DFT results

Compound & Space group & Case & Method & Enthalpy of formation [eV atom⁻¹] & measured \\
\hline
Sc5Ir2Bi & I4/mcm & - & r2SCAN & -0.82 & - \\
InTi2RuO5 & C2/m & - & r²SCAN+U & -2.28 & - \\
PtInS$_4$ & #143 & - & r²SCAN+rVV10 & -0.50 & - \\
HfOSe & #198 & - & r²SCAN+rVV10 & -2.66 & - \\
Ga5Ge2 & C2 & - & r2SCAN & 0.02 & - \\
Ta$_4$Cr$_5$B$_8$ & #87 & spin-unpolarized & r2SCAN & -0.49 & - \\
GaV$_2$O$_4$ & #13 & - & r²SCAN+U & -2.36 & - \\
La$_3$AgO$_5$ & #12 & - & r2SCAN & -3.07 & - \\
CaHfGe$_2$ & #11 & - & r2SCAN & -0.56 & - \\
YPd$_3$Bi$_3$ & #63 & - & r²SCAN+rVV10 & -0.50 & - \\
Sn3Se7 & P-3m1 & - & r²SCAN+rVV10 & -0.38 & - \\
Si$_3$As$_2$S$_3$ & #164 & - & r²SCAN+rVV10 & -0.23 & - \\
EuTiCr3As5 & P63mc & - & r2SCAN & -0.71 & - \\
SiAs$_2$S$_5$ & #19 & - & r²SCAN+rVV10 & -0.35 & - \\
Na$_2$BaMn(PO$_4$)$_2$ & #164 & - & r²SCAN+U & -2.71 & - \\
Sb$_4$Se$_5$S & #14 & - & r²SCAN+rVV10 & -0.29 & - \\
Ni2Al & P-3m1 & - & r2SCAN & -0.48 & - \\
NbAsS$_5$ & #2 & - & r²SCAN+rVV10 & -0.56 & - \\
SrMg$_4$O$_5$ & #79 & - & r²SCAN+rVV10 & -2.83 & - \\
Ni$_2$N$_3$O$_3$F$_7$ & #8 & - & r²SCAN+rVV10 & -1.21 & - \\
Fe3Sn6Ge & C2/m & - & r2SCAN & 0.23 & - \\
CuSc2Te2F4 & P4mm & - & r²SCAN+rVV10 & -2.77 & - \\
HfNi$_3$B$_2$ & #191 & - & r2SCAN & -0.47 & - \\
Fe$_2$ZrO$_5$ & #63 & - & r²SCAN+U & -2.43 & - \\
BiTiOsO6 & P1 & - & HSE06 & -1.65 & - \\
In$_2$SiO$_3$ & #1 & - & r2SCAN & -1.98 & - \\
Y$_4$Rh$_6$PtGe$_6$ & #229 & - & r2SCAN & -1.01 & - \\
La$_2$ZrO$_5$ & #160 & - & r2SCAN & -3.72 & - \\
Y2Ge & Pnnm & - & r2SCAN & -0.74 & - \\
Al$_2$S$_3$ & #9 & - & r2SCAN & -1.24 & Al2S3 (P61): formation enthalpy -172.9 kcal/mol (298 K, combustion microbomb calorimetry) \\
CSe$_2$ & #12 & spin-unpolarized & r²SCAN+rVV10 & 0.51 & - \\
Co$_{10}$Be$_{11}$Al$_5$ & #123 & - & r2SCAN & -0.30 & - \\